[ωB97M-V//ωB97X-D3(BJ)] gas-phase dissociation CuCp(OH) → Cu(OH) + Cp (remark: not checked against measurements; the double hybrid and the other functionals disagree): bond dissociation energy at 0 K = 2.06 eV
[r2SCAN-D4//ωB97X-D3(BJ)] gas-phase dissociation Zr(tBu)Cl3 → Zr(tBu)Cl2 + Cl (remark: not checked against measurements): bond dissociation energy at 0 K = 5.06 eV